Computed values

zinc-blende GaAs (space group F-43m), F on As's site, charge +2, F relaxed off the site
functional: r2SCAN + T-matrix
remark: not checked against measurements; the defect's scattering is probably a little low; a charged defect's resonance can depend on the cell's size
lowest resonant phonon-scattering frequency (sharp or broad, from the scattering phase shifts): 3.8 THz

monoclinic HfO₂ (space group P2₁/c, no. 14), Cu-for-Hf substitution, charge state -2, 1 unpaired electron, off-center Cu
functional: r2SCAN + T-matrix
remark: not checked against measurements; the defect's scattering is probably a little low; a charged defect's resonance can depend on the cell's size; leaves out scattering by the defect's spin or reorientation; the host's anharmonic force constants fit less well than usual
lowest resonant phonon-scattering frequency (sharp or broad, from the scattering phase shifts): 3.0 THz

3C-SiC (space group F-43m), Ir on C's site, charge +1
functional: r2SCAN + T-matrix
remark: not checked against measurements; the defect's scattering is probably a little low; a charged defect's resonance can depend on the cell's size
lowest resonant phonon-scattering frequency (sharp or broad, from the scattering phase shifts): 2.9 THz

wurtzite GaN (space group P63mc), Sb on Ga's site, neutral
functional: HSE06 (partly with r2SCAN force constants) + T-matrix
remark: not checked against measurements
lowest resonant phonon-scattering frequency (sharp or broad, from the scattering phase shifts): 2.7 THz